DFT results

wurtzite AlN [P63mc], Li on Al's site next to Ti on Al's site, charge +1, spin 1, about C1 symmetry, nucleus: Al with 4 N at 1.87 to 1.89 Å, 4.61 Å from the atom with the most spin / r2SCAN on HSE06 geometries (remark: the ground state is unsure) / ²⁷Al quadrupolar coupling constant -3.60 MHz / Voronoi spin population of the atom -0.003 electrons
sapphire (Al2O3), Ca-Si pair (Ca_Al–Si_Al), charge +1, spin 1/2, about C1 symmetry, nucleus: Al with 6 O at 1.80 to 2.18 Å, 2.18 Å from the atom with the most spin / HSE06 / ²⁷Al quadrupolar coupling constant -6.88 MHz / η_EFG 0.82 / Voronoi spin population of the atom -0.007 electrons / atomic s spin population ρ_s (PAW sphere) -0.003 electrons / p-orbital spin population in the atom's PAW sphere -0.004 electrons / d-projected spin magnetization within the atom's PAW sphere -0.001 electrons